Computed values

According to r2SCAN, an In atom (bonded to 6 O; 2.58 Å from the defect) at interstitial H (charge -1; as a hydroxyl; nearest metals In at 2.4 Å, In at 2.6 Å, Zn at 2.7 Å, Zn at 2.7 Å and In at 2.8 Å) in amorphous In-Zn mixed oxide with a molar In-to-Zn ratio of 2:1 (remark: not checked against measurements; a learned potential made the glass; it may ionize in a larger cell; metals trap two of the electrons, and in HSE06 such forms are almost never as stable as charge +1; without the cell's charged background, about 0.2 eV higher per unit of positive charge; with the core hole its sign may differ) has an initial-state In 1s binding-energy shift (relative to its element's mean in the defect-free film) of -0.27 eV and an initial-state In 1s binding-energy shift (relative to the same atom without the defect) of -0.36 eV.
At the r2SCAN level, an In atom (bonded to 5 O; 3.59 Å from the defect) at an O vacancy with one H 2.9 Å away (charge -1; as H on metal; the missing O was bonded to 3 In and 1 Zn; the metals nearest to the vacant site are In at 1.9 Å, In at 2.1 Å, Zn at 2.2 Å, In at 2.2 Å and In at 3.6 Å) in amorphous phase of In-Ga-Zn-O with 4:1:1 cation stoichiometry (remark: not checked against measurements; a learned potential made the glass; it may ionize in a larger cell; metals trap two of the electrons, and in HSE06 such forms are almost never as stable as charge +1; without the cell's charged background, about 0.2 eV higher per unit of positive charge; with the core hole its sign may differ) shows an initial-state In 1s binding-energy shift (relative to its element's mean in the defect-free film) of 0.24 eV and an initial-state In 1s binding-energy shift (relative to the same atom without the defect) of 0.16 eV.
At the r2SCAN level, an In atom (bonded to 5 O; 3.21 Å from the defect) at interstitial H (charge -1; as H on metal; nearest metals Ga at 1.7 Å, In at 1.9 Å, In at 2.9 Å, In at 3.2 Å and Ga at 3.6 Å) in amorphous In-Ga mixed oxide with a molar In-to-Ga ratio of 2:1 (remark: not checked against measurements; a learned potential made the glass; usually not the lowest form at this charge; without the cell's charged background, about 0.2 eV higher per unit of positive charge; with the core hole its sign may differ) shows an initial-state In 1s binding-energy shift (relative to its element's mean in the defect-free film) of 0.07 eV and an initial-state In 1s binding-energy shift (relative to the same atom without the defect) of 0.03 eV.
At the r2SCAN level, an In atom (bonded to 6 O; 2.65 Å from the defect) at interstitial H (charge -1; as H on metal; nearest metals In at 1.9 Å, In at 2.0 Å, In at 2.6 Å, In at 3.2 Å and In at 3.5 Å) in amorphous In-Zn mixed oxide with a molar In-to-Zn ratio of 1:1 (remark: not checked against measurements; a learned potential made the glass; usually not the lowest form at this charge; without the cell's charged background, about 0.2 eV higher per unit of positive charge; with the core hole its sign may differ) shows an initial-state In 1s binding-energy shift (relative to its element's mean in the defect-free film) of -0.04 eV and an initial-state In 1s binding-energy shift (relative to the same atom without the defect) of 0.03 eV.